First-principles data

Formula & Case & Theory & Remark & Result \\
\hline
Pb-substituted polar orthorhombic HfO$_{2}$ with Pb on 3.12% of cation sites and 1.56% of the O sites vacant to compensate it & fully relaxed at zero stress, one Hf$_{31}$PbO$_{63}$ special quasirandom structure, uniform switching path that exchanges the polar and spacer layers & r2SCAN+rVV10 & not checked against measurements & energy of the switched state relative to the initial state, with the dopant sites unchanged 26.1 meV per formula unit; P$_{s}$ = ΔP/2 along the c axis 50.8 μC cm⁻² \\
SiMe2(NMe2)2 adsorbed on bare amorphous InGaZnO4 & molecular adsorbate, areal density 0.86 nm⁻² & r2SCAN+rVV10 & one small patch, and a learned potential made the glass & shortest bond from adsorbate N to surface Zn 2.13 Å; largest change in Si–N bond distance upon adsorption 0.073 Å; largest change in C–N bond distance upon adsorption 0.055 Å; largest change in Si–C bond distance upon adsorption -0.020 Å \\
amorphous In-Ga-Zn oxide (In:Ga:Zn = 2:1:3) & O atom (neighbours Zn at 1.92 Å (which has 4 O), Zn at 1.94 Å (4 O), Ga at 1.95 Å (5 O), Zn at 2.05 Å (5 O); 2.42 Å from the defect) at interstitial H (charge -1; as H on metal; nearest metals Ga at 1.6 Å, Ga at 2.0 Å, Zn at 2.6 Å, Zn at 3.1 Å and In at 3.3 Å) & LAK on r2SCAN geometries & such values missed their lab check; a learned potential made the glass; usually not the lowest form at this charge; the sign means little, as η is near 1 & ¹⁷O NMR quadrupolar coupling parameter C_Q -2.54 MHz; electric-field-gradient (EFG) asymmetry η 0.93 \\
isolated neutral Ni–Se atom pair & pair energy minus the sum of the isolated-atom energies, lowest state found & scalar-relativistic LDA & not checked against measurements & potential energy of interaction with the atoms 1.2 Å apart 31.98 eV; potential energy of interaction with the atoms 1.3 Å apart 17.57 eV; potential energy of interaction with the atoms 1.4 Å apart 8.530 eV; potential energy of interaction with the atoms 1.5 Å apart 2.842 eV; potential energy of interaction with the atoms 1.6 Å apart -0.697 eV; potential energy of interaction with the atoms 1.8 Å apart -4.046 eV \\
conversion of the ring species cyclo[CH$_{2}$CH$_{2}$CH$_{2}$CH$_{2}$CH$_{2}$]* to cyclo[CH$_{2}$CH$_{2}$CH$_{2}$CH$_{2}$CH]* with release of H* onto Co/Si-terminated CoSi(100) & - & rev-vdW-DF2 & not checked against measurements & reaction energy for separately adsorbed reactants and products 0.13 eV \\
β-SiC & N at an interstitial site (N$_{i}$), 3C polytype, charge 0, spin 1/2, about C2v symmetry, nucleus: C with 4 Si at 1.90 to 1.92 Å, 3.08 Å from the atom with the most spin, mean of 2 alike & r2SCAN on HSE06 geometries & - & net spin within the atom's Voronoi cell 0.009 electrons \\
amorphous multicomponent oxide with In, Ga and Zn cations in a mole ratio of 2:2:1 & In atom (bonded to 6 O at 2.12 to 2.61 Å), defect-free quenched configuration #1 & r2SCAN & such values missed their lab check, which had only other elements; a learned potential made the glass & ¹¹⁵In NMR quadrupolar coupling parameter C_Q 317 MHz; electric-field-gradient (EFG) asymmetry η 0.34 \\
gas-phase dissociative ionization e⁻ + PH2(OEt) → PH2 + OEt⁺ (rearranged) + 2 e⁻ & - & r2SCAN-D4//ωB97X-D3(BJ) & not checked against measurements & reaction threshold energy from thermochemistry at 0 K 9.49 eV \\